DFT results

r2SCAN+rVV10//rev-vdW-DF2 gives SiCl adsorbed on the Si-precovered (13.0 nm⁻²), Ni/Si-terminated (111) surface of NiSi (periodic surface cell of 1.16 square nanometres) (remark: the same calculation in rev-vdW-DF2 missed its lab check on clean surfaces) a formation energy (against SiH4(g), HCl(g) and H2(g)) of -1.09 eV and a change in adsorption energy from the clean surface (positive if weaker) of 0.97 eV.
r2SCAN-D4//ωB97X-D3(BJ) predicts that the gas-phase ligand-exchange reaction IrF₆ + BH₃ → IrHF₅ + BH₂F (remark: not checked against measurements; strong spin-orbit coupling is left out) has a reaction enthalpy at 298 K of -144.6 kJ/mol.
PBE0-D3(BJ)//ωB97X-D3(BJ) gives the gas-phase dissociative electron attachment e⁻ + TeMe(vinyl) → Te(vinyl)⁻ + CH3 (remark: not checked against measurements) a thermochemical threshold energy at 0 K of 0.32 eV.
DFT (r2SCAN) predicts that a Zn atom (bonded to 4 O; 2.53 Å from the defect) at interstitial H (charge -1; as a hydroxyl; nearest metals Zn at 2.4 Å, Zn at 2.5 Å, Zn at 2.6 Å, Zn at 2.8 Å and Ga at 2.8 Å) in a-GaZnO (Ga:Zn = 2:1) (remark: not checked against measurements; a learned potential made the glass; metals trap two of the electrons, and in HSE06 such forms are almost never as stable as charge +1; includes a lasting rearrangement of the glass; without the cell's charged background, about 0.2 eV higher per unit of positive charge; with the core hole its sign may differ) has an initial-state Zn 1s binding-energy shift (relative to its element's mean in the defect-free film) of 0.21 eV and an initial-state Zn 1s binding-energy shift (relative to the same atom without the defect) of 0.64 eV.
r2SCAN ΔSCF on r2SCAN+rVV10 geometries predicts that a surface Ru atom (bonded to H, 6 Al and 4 Ru; level with the adsorbate-free surface's top heavy atom) beside reacted SiH2I2 (split into SiH (on Ru), H (on Ru), I (on Ru) and I (on Al and Ru)) on clean RuAl(110) surface (coverage = 1.00/nm2) (remark: its lab check passed, but had no case like this; other products may be lower) has a core-level Ru 3d5/2 binding-energy shift (relative to the substrate's own line) of -0.09 eV, an initial-state part of the Ru 3d5/2 shift (relative to the substrate's own line) of 0.03 eV and a final-state (screening) part of the Ru 3d5/2 shift (relative to the substrate's own line) of -0.12 eV.
r2SCAN+rVV10 predicts that P21/c Hf₀.₅Zr₀.₅O₂ with 12.5% of the cations replaced by In and 12.5% by Ta (relaxed lattice parameters and positions (zero stress), one Hf₁₂Zr₁₂In₄Ta₄O₆₄ SQS, no configurational averaging) has an effective coordination number of In of 6.5, a mean bond length of In of 2.185 Å, an effective coordination number of Hf of 6.7, a mean bond length of Hf of 2.128 Å, an effective coordination number of Zr of 6.7 and a mean bond length of Zr of 2.137 Å.
one-shot HSE06 on r2SCAN+rVV10 orbitals and geometries predicts that a freestanding (001)-oriented ZrO₂ thin film 6 cation layers thick, cut from the ferroelectric orthorhombic Pca2_1 phase (polar along c, each face carrying 2 H₂O per 27 Å² cell, with 1 H⁺ fewer on the positive face and 1 more on the negative face) (remark: not checked against measurements; sensitive to the arrangement of H; the k-mesh can miss a band edge) has an ionisation energy (polarization's positive face) of 6.80 eV, an ionisation energy (polarization's negative face) of 6.28 eV, an electron affinity (polarization's positive face) of 1.25 eV, an electron affinity (polarization's negative face) of 0.73 eV and a computed band gap (counting any surface states) of 5.6 eV.
hybrid DFT (HSE06) predicts that N on C's site next to a vacancy of C in C in Fd-3m (in its lowest form at each charge) has a relaxation volume (charge 0) of 0.1 Å³, a slope of the formation energy with tensile biaxial strain in the (001) plane (charge 0, minimum over orientations) of -51 meV/%, a slope of the formation energy with tensile biaxial strain in the (001) plane (charge 0, maximum over orientations) of 18 meV/%, a slope of the formation energy with tensile strain under uniaxial stress along [110] (charge 0, minimum over orientations) of -47 meV/% and a slope of the formation energy with tensile strain under uniaxial stress along [110] (charge 0, maximum over orientations) of 62 meV/%.
ωB97X-D3(BJ) predicts that gaseous ScCl3(NH3) (name: amminetrichloroscandium) has a Sc-Cl distance (center to ligand) of 2.297 Å, a Sc-N distance of 2.256 Å, a Cl-Sc-Cl angle of 118 degrees, a smallest Cl-Sc-N angle of 97 degrees and a largest Cl-Sc-N angle of 98 degrees.
DFT (r2SCAN) gives an In atom (bonded to 5 O; to 6 O without the defect; 2.42 Å from the defect) at an O vacancy (charge +2; the missing O was bonded to 2 In and 1 Zn; nearest metals In at 2.1 Å, In at 2.4 Å, Zn at 2.7 Å, Ga at 3.1 Å and Zn at 3.4 Å) in amorphous In-Ga-Zn-O (In:Ga:Zn = 2:1:2) (remark: such values missed their lab check, which had only other elements; a learned potential made the glass) a quadrupole coupling C_Q of ¹¹⁵In of -252 MHz and a field-gradient asymmetry η of 0.18.
HISS gives Pd_Si in alpha-quartz SiO₂ (overall spin moment 1 μB when the defect charge is -1, 0 μB when it is -2, metastable arrangement when it is -1) (remark: a lower state was found; this method missed its lab check) a transition level above valence band (-1/-2) of 5.54 eV and a transition level below conduction band (-1/-2) of 3.43 eV.
PBEsol ΔSCF on r2SCAN geometries gives an O atom (bonded to 3 Hf at 2.09 to 2.15 Å; 1.9 Å from the defect's centre; 4.3 Å into the amorphous HfO2 from the electrode's outer plane) at an O vacancy (3.8 Å into the amorphous HfO2 from the electrode's outer plane) in a stack of TaN(001)/a-HfO₂/TaN(001) (+4.8 O/nm²) (remark: atoms' shifts narrowly missed their lab check; one small model of the interface; the stack has a lower, rebuilt form; the oxide's binding energies are probably too high) a core-level O 1s binding energy (from the Fermi level, calibrated to one measured line) of 531.73 eV.
HSE06 on r2SCAN geometries predicts that an O atom (bonded to 3 Ga; 3.29 Å from the defect) (the lower in coupling of 2 such) at interstitial H (charge -1; as a hydroxyl; nearest metals Ga at 2.2 Å, Ga at 2.7 Å, Ga at 3.0 Å, Ga at 3.2 Å and Ga at 3.3 Å) in Ga₂O₃ with an amorphous structure (remark: such values missed their lab check; a learned potential made the glass; metals trap two of the electrons, and in HSE06 such forms are almost never as stable as charge +1; includes a lasting rearrangement of the glass) has a quadrupole coupling C_Q of ¹⁷O of 6.18 MHz.
PBE0-D3(BJ)//ωB97X-D3(BJ) predicts that the gas-phase electron–ZrF₃Cl collision process yielding the ZrF₃⁺ fragment ion, a neutral Cl atom and 2 free electrons (remark: not checked against measurements) has a thermochemical threshold energy at 0 K of 12.96 eV.
r2SCAN-D4//ωB97X-D3(BJ) predicts that the gas-phase ion-pair formation e⁻ + Si(CH2tBu)F3 → SiF3⁻ + CH2tBu⁺ (rearranged) + e⁻ (remark: not checked against measurements) has a thermochemical threshold energy at 0 K of 8.21 eV.
rev-vdW-DF2 gives the band of the antisymmetric Mo-O stretch of O bonded to three Mo (the lower in wavenumber of 2 such; 8 modes per cell) on Mo(110), with half a layer of O in threefold hollows (2×1) (slab model with a cell area of 1.1 nm²) (remark: such values missed their lab check in r2SCAN+rVV10) a harmonic wavenumber (intensity-weighted mean) of 378 cm-1.
DFT (PBEsol) gives PdTl2 in I4/mcm (r2SCAN structure) a ballistic conductance per area (across the (001) plane) of 0.444 ×10¹⁵ S/m², a ballistic conductance per area (across the (100) plane) of 0.521 ×10¹⁵ S/m², a ballistic conductance per area (across the (110) plane) of 0.503 ×10¹⁵ S/m², a ballistic conductance per area (across the (101) plane) of 0.468 ×10¹⁵ S/m² and a ballistic conductance per area (across the (111) plane) of 0.493 ×10¹⁵ S/m².
LAK on r2SCAN geometries gives a Zn atom (neighbours O at 1.99, 2.05, 2.05 and 2.14 Å; H at 1.82 Å; nearest metal In at 2.74 Å; 1.82 Å from the defect) at interstitial H (charge -1; as H on metal; nearest metals Zn at 1.8 Å, In at 1.9 Å, In at 2.8 Å, Zn at 3.1 Å and Ga at 3.3 Å) in amorphous In-Ga-Zn oxide (In:Ga:Zn = 3:1:2) (remark: such values missed their lab check; a learned potential made the glass; usually not the lowest form at this charge) a quadrupole coupling C_Q of ⁶⁷Zn of -10.3 MHz and a field-gradient asymmetry η of 0.86.
ωB97M-V//ωB97X-D3(BJ) predicts that the unimolecular decomposition of the free SiHClI cation to Cl + SiHI⁺ (remark: not checked against measurements) has a dissociation energy at 0 K of 4.54 eV.
transition-state theory on ωB97M-V//PBE0-D3(BJ) gives the gas-phase reaction Ga(NMe2)3 + NH3 → Ga(NH2)(NMe2)2 + HNMe2 (remark: not checked against measurements; the barrier from the reactants' complex may be much higher) a log10 of the rate per molecule in s⁻¹ under 100 Pa of the co-reactant (200 °C) of 2.0, a log10 of the rate per molecule in s⁻¹ under 100 Pa of the co-reactant (300 °C) of 2.1 and a log10 of the rate per molecule in s⁻¹ under 100 Pa of the co-reactant (400 °C) of 2.2.
hybrid DFT (HSE06) gives N on S's site in free-standing monolayer 1T-HfS2 (remark: such sites, shapes and spins missed their lab check) a net spin moment (charge +1) of 0.0 μB, a distance from the N atom to its nearest neighbour, S (charge +1) of 1.83 Å, a Bader charge of the N atom (charge +1) of -1.43 e, a net spin moment (charge -1) of 0.0 μB, a distance from the N atom to its nearest neighbour, Hf (charge -1) of 2.04 Å and a Bader charge of the N atom (charge -1) of -1.66 e.
ωB97M(2)//PBE0-D3(BJ) predicts that the gas-phase reaction PCl3 + HF → PFCl2 + HCl (remark: not checked against measurements; the barrier from the reactants' complex may be much higher) has an activation enthalpy at 298 K (one step, from separated reactants) of 147.7 kJ/mol.
r2SCAN+rVV10 gives the (001) surface of antipolar orthorhombic (Pbca) HfO2 (long axis a, with water at a chemical potential of -1.5 eV from a free molecule's energy at 0 K, lowest termination found) (remark: this method missed its lab check) a surface energy of 1.93 J/m².
r2SCAN+rVV10//rev-vdW-DF2 gives ring-C5 adsorbed on Ru(10-15) (ring-C5: a ring of bare carbon atoms) (remark: the same calculation in rev-vdW-DF2 missed its lab check) a formation energy (against CH4(g) and H2(g)) of 9.37 eV.